compound & symmetry & case & functional & remark & result \\
\hline
4H-carborundum & No. 186 & (P$_\text{Si}$–H$_\text{i}$) defect complex, 4H polytype, charge 0, Cs symmetry, local vibrational mode: the 2nd highest of 5 & HSE06 at r2SCAN's lattice & - & harmonic wavenumber 1508 cm-1 \\
monoclinic hafnium(IV) oxide & - & (Ca$_\text{Hf}$–H$_\text{i}$) defect complex, charge -1, C1 symmetry, local vibrational mode: the 3rd highest of 3, a bend or wag of H across its bond to O & PBEsol at r2SCAN's lattice & may lie within the host's longitudinal optical band & harmonic wavenumber 883 cm-1 \\
hafnium zirconate & No. 7 & (Al$_\text{Zr}$–H$_\text{i}$) defect complex, polar orthorhombic phase, Hf and Zr in alternate (001) planes, charge 0, C1 symmetry, local vibrational mode: the 2nd highest of 2 found about its light atoms, a bend or wag of H across its bond to O & HSE06 at r2SCAN's lattice & further local modes may be missing & harmonic wavenumber 1116 cm-1 \\
Si(100)-2×1 saturated with one OH and one H per dimer (OH groups aligned on one side of the row) & - & band of the rock of CH3 bonded to Si (mixed with the antisymmetric Si-C stretch of CH3 bonded to Si; the 2nd highest in wavenumber of 3 such; 2 modes per cell) at the reacting site after the step O-H* + SiMe3(NMe2) → O-SiMe3* + HNMe2, lateral cell size 1.2 nm² & rev-vdW-DF2 & the product may have lower forms & harmonic wavenumber (intensity-weighted mean) 744 cm-1 \\
Ge(100)-(2×1), with one OH and one H on each dimer, and every OH on the same side of the row & - & band of the Si-O stretch of O bonded to Ge and Si (mixed with the Ge-O stretch of O bonded to Ge and Si; one mode per cell) at the reacting site after the step O-H* + SiMe3(NMe2) → O-SiMe3* + HNMe2, 1.3 nm² cell & DFT-PBEsol & the product may have lower forms & harmonic wavenumber 865 cm-1 \\
beta-trisilicon tetranitride & No. 176 & N$_\text{Si}$, charge -1, C1 symmetry, local vibrational mode: the 2nd highest of 2 found about its light atoms, mostly of atoms other than the defect's N, in a phonon gap & HSE06 at r2SCAN's lattice & its lab check passed, but had no case like this; the defect has a further local mode, which wasn't calculated & harmonic wavenumber 802 cm-1 \\
zincblende SiGe & - & F$_\text{i}$, an ordered alloy, charge -1, C3v symmetry, local vibrational mode: the 3rd highest of 3, 2-fold degenerate, in a phonon gap & PBEsol at r2SCAN's lattice & its lab check passed, but had no case like this; the cell may be too small; may depend on the cell's size and k-points & harmonic wavenumber 246 cm-1 \\
monoclinic zirconium(IV) oxide & - & (N$_\text{O}$–N$_\text{O}$) defect complex, charge +4, at a 3-fold site of O, C1 symmetry, local vibrational mode: the only one, mainly a stretch of N-N & PBEsol at r2SCAN's lattice & its lab check passed, but had no case like this & harmonic wavenumber 2173 cm-1 \\
α-quartz silicon(IV) oxide & No. 154 & (P$_\text{Si}$–V$_\text{O}$) defect complex, charge -1, C1 symmetry, local vibrational mode: the 2nd highest of 2, mostly of atoms other than the defect's P, in a phonon gap & DFT-r2SCAN & its lab check passed, but had no case like this; may lie within the host's longitudinal optical band & harmonic wavenumber 910 cm-1 \\
hydroxylated α-Al2O3(0001), with 15.3 bridging OH per nm² & - & band of the bend of OH bonded to two Al and Hf (the lower in wavenumber of 2 such; 2 modes per cell) at the reacting site before the step O-H* + O-HfCl3* → (O)2HfCl2* + HCl (earlier: HfCl4 binds at O-H and loses Cl as HCl), 1.4 nm² cell & r2SCAN+rVV10 & such values missed their lab check in r2SCAN+rVV10 & harmonic wavenumber (intensity-weighted mean) 875 cm-1; harmonic wavenumber with D in place of H 680 cm-1 \\
wurtzite gallium mononitride & No. 186 & (Mn$_\text{Ga}$–H$_\text{i}$) defect complex, charge 0, C3v symmetry, local vibrational mode: the 2nd highest of 3, a bend or wag of H across its bond to N, 2-fold degenerate & RPBE at r2SCAN's lattice & may lie within the host's longitudinal optical band & harmonic wavenumber 746 cm-1 \\